First-principles data

With vdW-DF-cx, we obtain for Pb3Hg2S5 in C2/m a hole mass (harmonic mean over directions) of 0.414 m_e.

With DFT (LDA), we obtain for TiSi3C4 in P3m1 an electron effective mass of 0.42 electron masses.